First-principles data

## otherwise passivated Si(001)-(2×1):H surface, reaction GeCl3* + H* → GeCl2* + HCl(g) (elimination from an adsorbed fragment; the group's Cl leaves with the other site's H) at the two atoms of one dimer (Si-GeCl3 and Si-H), lateral cell size 2.36 nm²
r2SCAN+rVV10 results
remark: not checked against measurements; the path ends above the lowest product, and the step's own rise may be far lower; the path's product lies well above the lowest; the saddle may be that of another motion
overall Ea (max. rise from any state to a later state, incl. desorption): 3.15 eV